DFT results

| crystal | case | theory | remark | result |
|---|---|---|---|---|
| gaseous SiMe3(iPr-amd) | iPr-amd: N,N'-diisopropylacetamidinato | PBE0-D3(BJ) | - | shortest Si–C bond distance between the central atom and a ligand 1.871 angstrom; longest Si-C bond length, centre to ligand 1.885 angstrom; shortest Si–N bond distance between the central atom and a ligand 1.792 angstrom; longest Si-N bond length, centre to ligand 2.658 angstrom; intrinsic atomic orbital (IAO) charge of the central Si atom 1.26 e; central-atom Si charge from Bader charge analysis 2.91 e |
| gaseous WOCl4(NHMe2) | name: tetrachloro(dimethylamine)oxotungsten | ωB97X-D3(BJ) | - | net Hirshfeld charge on the W atom 0.64 e; net Hirshfeld charge on the O atom -0.23 e; minimum Hirshfeld charge on a single Cl atom -0.15 e; most positive Cl net atomic charge by Hirshfeld partitioning -0.13 e; Hirshfeld charge on the dimethylamine ligand 0.16 e |
| cleavage of the MoOCl₂–O bond in gas-phase MoO₂Cl₂ | - | r2SCAN-D4//ωB97X-D3(BJ) | not checked against measurements | D_0 6.40 eV |
| c-In₂O₃ | N–Al complex (NO–AlIn), energetically preferred configuration in each charge state | DFT (r2SCAN) | the supercell may bias an open shell's anisotropy; not checked against measurements | P_min (q = 0), lowest principal value of the elastic dipole tensor P_ij (P > 0 for expansion) -11.7 eV; middle principal value of the elastic dipole tensor P_ij at q = 0 (positive = expands the crystal) -10.1 eV; maximum eigenvalue of the elastic dipole tensor P_ij for q = 0 (positive = expansive) -8.7 eV |
| polycrystalline fcc Cu BEOL interconnect line with a 0.5 nm non-conducting liner | AR = 2 (depth/width), T = 295 K, fully diffuse walls (p = 0), grain size equal to line width | r2SCAN + a Boltzmann-Landauer line model | not checked against measurements; some of the line model's inputs missed their lab checks; the grain boundaries' resistance may not be converged; the grain boundaries' resistance may depend on the cell | resistance per unit length for a 8 nm wide trench 1000 Ω/μm; resistance per unit length for a 10 nm wide trench 507 Ω/μm; resistance per unit length for a 15 nm wide trench 154 Ω/μm; resistance per unit length for a 20 nm wide trench 68.1 Ω/μm; resistance per unit length for a 50 nm wide trench 6.08 Ω/μm |
| La-doped wurtzite Al₀.₆₇Sc₀.₃₃N with La on 16.7% of cation sites | cell and ions relaxed to zero stress, one Al₂₄Sc₁₆La₈N₄₈ SQS cell, single ferroelectric domain | r2SCAN+rVV10 | this method missed its lab check | piezoelectric strain constant d33 22.0 pm/V; piezoelectric strain constant d31 -9.8 pm/V; piezoelectric strain constant d15 -7.3 pm/V; clamped-film piezoelectric coefficient d33,f along c 10.58 pm/V |
| an N dangling bond (backed by two Si) near the interface of nitrided SiO2 on Si(001) | 1.9 Å into the amorphous SiO2 from interface 2, total charge 0, reaction: N-H → bare N + H on a nearby anion | RPBE + transition-state theory with a kT/h prefactor | one path at one site in one model; not checked against measurements | log10 k_f (k_f in s⁻¹, ZPE-corrected) at 125 °C -22.8; log10 k_f (k_f in s⁻¹, ZPE-corrected) at 400 °C -8.0; log10 of the backward rate constant in s⁻¹, including ZPE correction, at 125 °C 6.4; log10 of the backward rate constant in s⁻¹, including ZPE correction, at 400 °C 9.3 |
| a-In–Ga–Zn–O with cation ratio In:Ga:Zn = 1:3:2 | O atom (bonded to 1 In, 1 Ga and 1 Zn; to 1 In, 2 Ga and 1 Zn without the defect; 3.12 Å from the defect) at an O vacancy (charge 0; the missing O was bonded to 3 In and 1 Ga; nearest metals Ga at 1.7 Å, In at 2.2 Å, In at 2.5 Å, In at 2.6 Å and Zn at 3.1 Å) | DFT (r2SCAN) | not checked against measurements; a learned potential made the glass; with the core hole its sign may differ | O 1s binding energy shift in the initial-state approximation, relative to the O mean in the pristine film 0.49 eV; O 1s BE shift (initial state only, same atom, defective minus pristine) -0.05 eV |
| isolated Zr atom on suspended single-layer h-BN with a V_B defect whose 3 nearest-neighbour atoms are replaced by O | - | rev-vdW-DF2 on r2SCAN+rVV10 geometries | the same calculation in r2SCAN+rVV10 missed its lab check; the highest hop lies on one face, not in the crossing | energy at the penetration transition state, referenced to the free atom -0.48 eV; energy of the penetration transition state referenced to the adatom on the pristine sheet 0.61 eV |
| 4H-SiC | H–Al complex (Hᵢ–Al_Si), 4H polytype, charge -1, spin 1/2, on the quasi-cubic site of Si, about Cs symmetry, nucleus: C with 3 Si at 1.85 to 1.87 Å, 1 Al at 1.99 Å and 1 H at 2.06 Å, 2.06 Å from the atom with the most spin, mean of 2 alike | DD-PBE0 on HSE06 geometries | this charge is never the stable one | isotropic HFCC for ¹³C 34.5 MHz; anisotropic ¹³C HFC A_aniso (A∥ = A_iso + 2A_aniso) 5.33 MHz; atomic spin population (Voronoi partitioning) 0.052 electrons |
| decomposition of chemisorbed SiBr into bromine and silicon adatoms on Mo(110) pre-covered with 14.3 silicon atoms per nm² | A = 1.12 nm² | rev-vdW-DF2 | not checked against measurements; the surface itself rearranges; the layer rearranges into a higher form than its reference, and a lower one may exist | reaction energy with each species adsorbed separately -0.17 eV |
| In-substituted GaN in the zinc blende structure, with an In cation site fraction of 25% | unstressed, disorder represented by a single Ga₃₆In₁₂N₄₈ quasirandom cell | r2SCAN+rVV10 | not checked against measurements | a lattice parameter 4.611 angstrom |